DFT results

compound, symmetry, method, result
Au11Sc3, "Immm, orthorhombic", DFT-r2SCAN, average Bader charge of Sc 1.74 e; average Bader charge of Au -0.47 e
HgK3Br5, "I4/mcm, tetragonal", r²SCAN+rVV10, NN Hg–Br separation 2.61 Å; NN K–Br separation 3.19 Å
Nb7LiO12, "P21/c, monoclinic", DFT-r2SCAN, energy above the convex hull 63 meV per atom; cohesive energy (E_coh) 6.62 eV per atom; mass per unit volume 5.58 g/cc
AuYCsTe3, "Cmcm, orthorhombic", r²SCAN+rVV10, Drude plasma frequency 2.03 eV; root-mean-square Fermi velocity 3.73 ×10⁵ m/s; λ × ρ_0 50.4 ×10⁻¹⁶ Ω m²; minimum plasma energy ħω_p 0.30 eV; highest plasma frequency ω_p in any direction 2.57 eV; product of resistivity and electron mean free path along the most favourable axis 28.4 ×10⁻¹⁶ Ω m²
NiSnS2O8, "C2/m, monoclinic", r²SCAN+U, principal component of the electric field gradient at the nickel site -2.20 ×10²¹ V/m²; nickel electric field gradient (EFG) asymmetry parameter 0.11; absolute value of the nuclear quadrupole coupling constant of nickel 8.61 MHz; highest Ni NQR frequency 4.32 MHz; principal component of the electric field gradient at the tin site -7.69 ×10²¹ V/m²; tin electric field gradient (EFG) asymmetry parameter 0.06
VBiSe2, "C2, monoclinic", DFT-r2SCAN, absolute local spin moment on V including SOC 1.77 μ_B
MgCoRuO6, P-31c, r²SCAN+U, mean atomic volume 10 A^3/atom
V3C2P, "P63/mmc, hexagonal", DFT-r2SCAN, width of the hyperbolic region 0.00 eV; average interband contribution to Im(ε) in the 800–2500 nm range 34